Simulation summary

compound  system  method  remark  result
Mo(110)-(2×1) with 0.5 ML of O in threefold hollow sites  F atom (bonded to 3 Mo of the surface) of reacted SiF4 (split into F3Si (on O) and F (on Mo)), θ = 0.89 nm⁻²  PBEsol ΔSCF on r²SCAN+rVV10 geometries  its lab check passed, but had no case like this; other products may be lower  F 1s binding energy (referenced to the Fermi level, calibrated to one measured line) 684.43 eV
am-Al2O3 with a surface F concentration of 7.2 at./nm²  F atom (bonded to Si, and to Al of the surface; F-Si 1.73 Å, F-surface Al 1.98 Å) of intact adsorbed SiF4, θ = 0.90 nm⁻²  HSE06 ΔSCF on r²SCAN+rVV10 geometries  its lab check passed, but had no case like this; one small patch, and a learned potential made the glass; the surface is metastable, as it has a lower form; at best metastable, as a reacted form is lower; a bond of the surface opens  fluorine 1s ionisation energy referred to the adsorbate-free surface's vacuum level after calibration against a single measured line 693.36 eV
amorphous HfO2 with 6.7 OH groups/nm²  F atom (bonded to Si) of intact adsorbed SiF4, θ = 0.84 nm⁻²  HSE06 ΔSCF on r²SCAN+rVV10 geometries  its lab check passed, but had no case like this; one small patch, and a learned potential made the glass  fluorine 1s ionisation energy referred to the adsorbate-free surface's vacuum level after calibration against a single measured line 689.80 eV
amorphous SiO2 with 4.1 OH per nm²  F atom (in a molecule with no bond to the surface; bonded to H; accepting an H bond from O, donating an H bond to O) of intact adsorbed HF, coverage 0.69 per nm²  r²SCAN ΔSCF on r²SCAN+rVV10 geometries  its lab check passed, but had no case like this; one small patch, and a learned potential made the glass; the surface is metastable, as it has a lower form  fluorine 1s ionisation energy referred to the adsorbate-free surface's vacuum level after calibration against a single measured line 692.65 eV